Calculated properties

At the r2SCAN+rVV10 level, Mo₂CrS₂Se₄ (space group P3m1, No. 156) (remark: not the ground state; doubtful) shows a unit cell dimension a of 3.224 angstrom, a lattice parameter c of 19.72 angstrom, a density of 5.836 g/cm³, a mean NN distance of 2.453 angstrom, a shortest Mo nearest-neighbour distance of 2.511 angstrom and a first-shell Mo bond distance (max.) of 2.512 angstrom.
According to r2SCAN+rVV10, boron monophosphide (space group P6̄m2, No. 187) has a unit cell dimension a of 3.202 angstrom, a lattice parameter c of 7.388 angstrom, a density of 2.115 g/cm³, a mean NN distance of 1.849 angstrom, a shortest P nearest-neighbour distance of 1.849 angstrom and a first-shell P bond distance (max.) of 1.849 angstrom. As measured, BP (sphalerite, F-43m) has a density of 2.9 g/cm³ (low-temperature form).
According to r2SCAN, InAlWO₆ (space group P3̄1c, No. 163) (+2% equibiaxial strain in (0001)) has a unit cell dimension a of 5.082 angstrom, a lattice parameter c of 9.011 angstrom, a density of 6.948 g/cm³, a mean NN distance of 1.951 angstrom, a shortest Al nearest-neighbour distance of 1.918 angstrom and a first-shell Al bond distance (max.) of 1.918 angstrom.
According to r2SCAN+rVV10, gallium germanium telluride (space group C2/m, No. 12) has a unit cell dimension a of 7.016 angstrom, a length of lattice vector b of 4.051 angstrom, a lattice parameter c of 11.91 angstrom, a density of 5.400 g/cm³, a mean NN distance of 2.502 angstrom and a conventional-cell β of 101.3 °. Experiment gives GaGeTe (rhombohedral, R-3m) a density of 5.3 g/cm³ (directly measured, below X-ray density).
At the HSE06 level, NaLiAu₂Pb₂Te₄ (space group P2, No. 3) shows a unit cell dimension a of 7.799 angstrom, a length of lattice vector b of 4.961 angstrom, a lattice parameter c of 8.185 angstrom, a density of 7.184 g/cm³, a mean NN distance of 2.795 angstrom and a conventional-cell β of 100.1 °.
According to HSE06, ScAuO2 (space group P63/mmc) has a unit cell dimension a of 3.248 angstrom and a density of 8.227 g/cm³.
According to HSE06, Na₂InBiI₆ (space group R3, No. 146) has a unit cell dimension a of 8.126 angstrom, a lattice parameter c of 22.41 angstrom, a density of 4.396 g/cm³ and a mean NN distance of 3.152 angstrom.
At the HSE06+D3 level, HfRuI6 (space group P-31m) (-0.75% biaxial strain in the (0001) plane) shows a unit cell dimension a of 7.302 angstrom, a lattice parameter c of 6.479 angstrom, a density of 5.778 g/cm³, a mean NN distance of 2.726 angstrom, a shortest Ru nearest-neighbour distance of 2.713 angstrom and a first-shell Ru bond distance (max.) of 2.713 angstrom.